First-principles data

[r2SCAN on HSE06 geometries] monoclinic HfO2, substitutional aluminum on the hafnium site neighboring substitutional lanthanum on the hafnium site, charge -1, spin 1/2, about C1 symmetry, nucleus: Hf with 7 O at 2.02 to 2.32 Å, 2.13 Å from the atom with the most spin (remark: this charge is never the stable one; the isotropic part lacks core polarization): isotropic ¹⁷⁷Hf hyperfine coupling a = -21.0 MHz, axial ¹⁷⁷Hf hyperfine coupling b (A∥ = a + 2b) = -0.68 MHz
[DD-PBE0 on HSE06 geometries] HfZrO4 in No. 7, substitutional silicon on the hafnium site neighboring substitutional silicon on the hafnium site, polar orthorhombic phase, Hf and Zr in alternate (001) planes, charge -1, spin 1/2, about C1 symmetry, nucleus: Hf with 7 O at 2.04 to 2.33 Å, 3.53 Å from the atom with the most spin (remark: hardly checked against measurements for such a metal; this charge is never the stable one; the isotropic part lacks core polarization): isotropic ¹⁷⁷Hf hyperfine coupling a = 7.67 MHz, axial ¹⁷⁷Hf hyperfine coupling b (A∥ = a + 2b) = -0.36 MHz
[DD-PBE0 on HSE06 geometries] 2H-AlN, substitutional hafnium on the aluminum site neighboring substitutional scandium on the aluminum site, charge 0, spin 1/2, about C1 symmetry, nucleus: Hf with 4 N at 2.02 to 2.09 Å, part of the defect, 3.02 Å from the atom with the most spin (remark: hardly checked against measurements for such a metal; the isotropic part lacks core polarization): isotropic ¹⁷⁷Hf hyperfine coupling a = 73.4 MHz, axial ¹⁷⁷Hf hyperfine coupling b (A∥ = a + 2b) = 24.6 MHz